Computed values

Formula	Space group	Method	Result
PrPt4In	F-43m	r2SCAN meta-GGA	PDOS(EF) of praseodymium 5d orbitals per eV per atom of Pr 0.33; PDOS(EF) of platinum 5d orbitals per eV per atom of Pt 0.42; PDOS(EF) of indium 5s orbitals per eV per atom of In 0.043; PDOS(EF) of indium 5p orbitals per eV per atom of In 0.58
tetragonal YTaFe2	P4/mmm, No. 123	r2SCAN meta-GGA	PDOS(EF) of yttrium 4d orbitals per eV per atom of Y 0.64; PDOS(EF) of tantalum 5d orbitals per eV per atom of Ta 0.45; PDOS(EF) of iron 3d orbitals per eV per atom of Fe 0.93